First-principles data

Within transition-state theory on rev-vdW-DF2//r2SCAN+rVV10, the reaction N-H* + Hf(NMe2)4 → N-Hf(NMe2)3* + HNMe2 (Hf(NMe2)4 = tetrakis(dimethylamido)hafnium) at a full inhibitor layer of bis(dimethylamino)dimethylsilane (bound by SiMe2(NMe2)2 + H* → SiC4H12N* + C2H7N; 2.0 per nm²) on β-Si3N4(0001) with 6.0 OH/nm² and 6.0 NH/nm² (supercell area 1.50 nm², p_gas = 10 Pa) (remark: not checked against measurements; a surface atom is drawn up, over an unknown barrier; from a constrained structure, not a true saddle; other bonds change too; the final products' energy is unknown; the slab has a lower form; with estimated vibrations) is found to have a log10(r_net / s⁻¹) per site at 150 °C, competing reactions neglected of -58.2, a log10(r_net / s⁻¹) per site at 250 °C, competing reactions neglected of -47.6 and a log10(r_net / s⁻¹) per site at 350 °C, competing reactions neglected of -40.4.
The reaction [C2H6N]* + MoO2Cl2 → Cl* + [C2H6N]MoO2Cl at a full inhibitor layer of (dimethylamino)trimethylsilane (bound by SiMe3(NMe2) → SiC3H9* + C2H6N*; 0.7 per nm²) on dried a-SiO2 substrate with strained Si exposed at the surface and free OH at 1.4 groups/nm² (supercell area 1.45 nm², p_gas = 10 Pa) was studied in transition-state theory on r2SCAN+rVV10 (remark: not checked against measurements; one patch of a glass that a learned potential made; the slab has a lower form; with estimated vibrations), where its log10(r_net / s⁻¹) per site at 250 °C, competing reactions neglected equals -12.2, its log10(r_net / s⁻¹) per site at 400 °C, competing reactions neglected equals -9.5 and its log10(r_net / s⁻¹) per site at 550 °C, competing reactions neglected equals -7.8.
The reaction [C4H10N]* + HfCl4 → Cl* + [C4H10N]HfCl3 at a full inhibitor layer of butylamine (bound by BuNH2 → C4H10N* + ½ H2; 6.1 per nm²), less one molecule per cell, on clean (111) facet of Cu (supercell area 1.48 nm², p_gas = 10 Pa) was studied in transition-state theory on rev-vdW-DF2//r2SCAN+rVV10 (remark: not checked against measurements; from a constrained structure, not a true saddle; the top may be a constrained point on the way into the layer; with estimated vibrations), where its log10(r_net / s⁻¹) per site at 150 °C, competing reactions neglected equals -7.7, its log10(r_net / s⁻¹) per site at 250 °C, competing reactions neglected equals -6.3 and its log10(r_net / s⁻¹) per site at 350 °C, competing reactions neglected equals -5.2.
The reaction [C2H3O2]* + HfI4 → I* + [C2H3O2]HfI3* at a full inhibitor layer of acetic acid (bound by AcOH → C2H3O2* + ½ H2; 7.6 per nm²), less one molecule per cell, on clean (0001) facet of Ru (supercell area 1.57 nm², p_gas = 10 Pa) was studied in transition-state theory on optB88-vdW//r2SCAN+rVV10 (remark: not checked against measurements; a higher saddle may lie on the way; from a constrained structure, not a true saddle; the top may be a constrained point on the way into the layer; with estimated vibrations), where its log10(r_net / s⁻¹) per site at 150 °C, competing reactions neglected equals -2.9, its log10(r_net / s⁻¹) per site at 250 °C, competing reactions neglected equals -2.6 and its log10(r_net / s⁻¹) per site at 350 °C, competing reactions neglected equals -2.3.
Within transition-state theory on r2SCAN+rVV10, the reaction [C4H9S]* + MoF6 → F* + [C4H9S]MoF5* at a full inhibitor layer of butanethiol (bound by BuSH → C4H9S* + ½ H2; 5.6 per nm²) on clean TiN(100) (supercell area 1.78 nm², p_gas = 10 Pa) (remark: not checked against measurements; from a constrained structure, not a true saddle; in the adsorbed product the ligand only bridges to the surface; its electronic state is in doubt; other bonds change too; the adsorbed precursor is ionized, so this holds only at about one per cell; the reference layer relaxed to a lower form; the top may be a constrained point on the way into the layer; with estimated vibrations) is found to have a log10(r_net / s⁻¹) per site at 250 °C, competing reactions neglected of -7.4, a log10(r_net / s⁻¹) per site at 400 °C, competing reactions neglected of -5.6 and a log10(r_net / s⁻¹) per site at 550 °C, competing reactions neglected of -4.5.
The reaction Ru(tmm)(CO)3 → Ru(tmm)(CO)2* + CO (Ru(tmm)(CO)3 = tricarbonyl(trimethylenemethane)ruthenium) at a full inhibitor layer of bis(dimethylamino)dimethylsilane (bound by SiMe2(NMe2)2 + H* → SiC4H12N* + C2H7N; 1.8 per nm²), less one molecule per cell, on amorphous Al2O3 surface bearing 7.2 OH groups per nm² (supercell area 1.11 nm², p_gas = 10 Pa) was studied in transition-state theory on HSE06-D3(BJ)//r2SCAN+rVV10 (remark: not checked against measurements; an unconfirmed saddle; one patch of a glass that a learned potential made; the slab has a lower form; with estimated vibrations), where its log10(r_net / s⁻¹) per site at 150 °C, competing reactions neglected equals -10.9, its log10(r_net / s⁻¹) per site at 250 °C, competing reactions neglected equals -8.9 and its log10(r_net / s⁻¹) per site at 350 °C, competing reactions neglected equals -7.5.
The reaction Ru(EtCp)2 → C14H17Ru* + H* (by C-H scission; Ru(EtCp)2 = bis(ethylcyclopentadienyl)ruthenium) at a full inhibitor layer of acetylacetone (enol) (bound by Hacac → C5H7O2* + ½ H2; 2.7 per nm²), less one molecule per cell, on clean (110) facet of W (supercell area 1.48 nm², p_gas = 10 Pa) was studied in transition-state theory on r2SCAN+rVV10 (remark: not checked against measurements; a spectator ligand has slipped on or left its metal; assumes that the H is carried off; with estimated vibrations), where its log10(r_net / s⁻¹) per site at 150 °C, competing reactions neglected equals 4.2, its log10(r_net / s⁻¹) per site at 250 °C, competing reactions neglected equals 4.1 and its log10(r_net / s⁻¹) per site at 350 °C, competing reactions neglected equals 4.1.
The reaction AcOH → OAc* + H* (by O-H scission; AcOH = acetic acid) on amorphous HfO2 surface bearing 6.7 OH groups per nm² (supercell area 1.19 nm², p_gas = 10 Pa) was studied in transition-state theory on HSE06-D3(BJ)//r2SCAN+rVV10 (remark: r2SCAN+rVV10 missed its lab check on sticking probabilities; no saddle was found; one patch of a glass that a learned potential made; other bonds change too; the product can fall back, so it assumes a further step that takes 1 s), where its log10(r_net / s⁻¹) per site at 150 °C, competing reactions neglected equals 3.1, its log10(r_net / s⁻¹) per site at 250 °C, competing reactions neglected equals 0.0, its log10(r_net / s⁻¹) per site at 350 °C, competing reactions neglected equals -2.2 and its log10(r_net / s⁻¹) per site at 450 °C, competing reactions neglected equals -3.7.
Within transition-state theory on r2SCAN+rVV10, the reaction MoO2Cl2 → MoO2Cl* + Cl* at a full inhibitor layer of butylphosphonic acid (bound by BuPO3H2 → PC4H10O3* + ½ H2; 5.9 per nm²) on clean (110) facet of Mo (supercell area 1.54 nm², p_gas = 10 Pa) (remark: not checked against measurements; from a constrained structure, not a true saddle; its electronic state is in doubt; the adsorbed precursor is ionized, so this holds only at about one per cell; the final products' energy is unknown; the inhibitors move aside, over an unknown barrier; with estimated vibrations) is found to have a log10(r_net / s⁻¹) per site at 250 °C, competing reactions neglected of -47.7, a log10(r_net / s⁻¹) per site at 400 °C, competing reactions neglected of -37.3 and a log10(r_net / s⁻¹) per site at 550 °C, competing reactions neglected of -30.7.